We ran DD-r2SCANH with spin-orbit coupling on orthorhombic CdZn₂Te₃ in Imm2, no. 44 and found that its excess of the least direct gap over the band gap by DD-r2SCANH is 0.00 eV. When hexagonal KCd(CO₃)F in P6̄c2, no. 188 is calculated with DD-r2SCANH with spin-orbit coupling, the excess of the least direct gap over the band gap by DD-r2SCANH is 0.00 eV. We ran DD-r2SCANH on KNa3Li12Si4O16 in I4/m and found that its excess of the least direct gap over the band gap by DD-r2SCANH is 0.11 eV. We ran DD-r2SCANH with spin-orbit coupling on RhTaO4 in I41md and found that its excess of the least direct gap over the band gap by DD-r2SCANH is 0.03 eV. We ran DD-r2SCANH with spin-orbit coupling on orthorhombic Ba₃GeO₄ in Pmn2₁, no. 31 and found that its excess of the least direct gap over the band gap by DD-r2SCANH is 0.00 eV. When perovskite SrBiO₃ is calculated with DD-r2SCANH with spin-orbit coupling, the excess of the least direct gap over the band gap by DD-r2SCANH is 0.86 eV. When alpha-SnSe in Pnma is calculated with DD-r2SCANH with spin-orbit coupling, the excess of the least direct gap over the band gap by DD-r2SCANH is 0.30 eV. When defect chalcopyrite CdAl₂Te₄ is calculated with DD-r2SCANH with spin-orbit coupling, the excess of the least direct gap over the band gap by DD-r2SCANH is 0.00 eV. When monoclinic Cd₅ZnO₆ in C2/m, no. 12 is calculated with DD-r2SCANH with spin-orbit coupling, the excess of the least direct gap over the band gap by DD-r2SCANH is 0.03 eV. We ran DD-r2SCANH with spin-orbit coupling on tetragonal AgMg₂GaS₄ in I4̄2m, no. 121 and found that its excess of the least direct gap over the band gap by DD-r2SCANH is 0.07 eV. When stannite Cu₂CdSiTe₄ is calculated with DD-r2SCANH with spin-orbit coupling, the excess of the least direct gap over the band gap by DD-r2SCANH is 0.04 eV. We ran DD-r2SCANH on α-lithium boron nitride and found that its excess of the least direct gap over the band gap by DD-r2SCANH is 0.58 eV. When tetragonal MgGa₂SnN₄ in I4̄2m, no. 121 is calculated with DD-r2SCANH with spin-orbit coupling, the excess of the least direct gap over the band gap by DD-r2SCANH is 0.00 eV. We ran DD-r2SCANH with spin-orbit coupling on tetragonal KGaTe₂ in I4̄2d, no. 122 and found that its excess of the least direct gap over the band gap by DD-r2SCANH is 0.00 eV. We ran DD-r2SCANH with spin-orbit coupling on monoclinic XeNO₃F (xenon fluoride nitrate) in P2₁/c, no. 14 and found that its excess of the least direct gap over the band gap by DD-r2SCANH is 0.03 eV. When rhombohedral RbKO in R3̄m, no. 166 is calculated with DD-r2SCANH with spin-orbit coupling, the excess of the least direct gap over the band gap by DD-r2SCANH is 0.28 eV. When orthorhombic SrMg₂O₃ in Immm, no. 71 is calculated with DD-r2SCANH with spin-orbit coupling, the excess of the least direct gap over the band gap by DD-r2SCANH is 0.00 eV. When orthorhombic Cu₃PSe₂S₂ in Pmn2₁, no. 31 is calculated with DD-r2SCANH with spin-orbit coupling, the excess of the least direct gap over the band gap by DD-r2SCANH is 0.00 eV. We ran DD-r2SCANH with spin-orbit coupling on orthorhombic Sr₅Sn₂P₆ in Pbam, no. 55 and found that its excess of the least direct gap over the band gap by DD-r2SCANH is 0.04 eV. When cubic Zn₃BeSe₄ in P4̄3m, no. 215 is calculated with DD-r2SCANH with spin-orbit coupling, the excess of the least direct gap over the band gap by DD-r2SCANH is 0.00 eV. We ran DD-r2SCANH with spin-orbit coupling on monoclinic InTa₃O₉ in C2/c, no. 15 and found that its excess of the least direct gap over the band gap by DD-r2SCANH is 0.00 eV. We ran DD-r2SCANH with spin-orbit coupling on hexagonal KZnAs in P6₃/mmc, no. 194 and found that its excess of the least direct gap over the band gap by DD-r2SCANH is 0.00 eV. When monoclinic ScP₃O₉ (scandium metaphosphate) in Cc, no. 9 is calculated with DD-r2SCANH, the excess of the least direct gap over the band gap by DD-r2SCANH is 0.08 eV. When SiC6As2H18Cl4 in P21/c is calculated with DD-r2SCANH with spin-orbit coupling, the excess of the least direct gap over the band gap by DD-r2SCANH is 0.09 eV.